Computed values

Task: estimate the GGA-PBEsol result for Ti2Ag3 in #139.
Answer: volume per atom 16.6 Å³ per atom

Task: estimate the PET-OMat-S (machine-learned potential) result for MgLaPd in #189.
Answer: volume per atom 24.3 Å³ per atom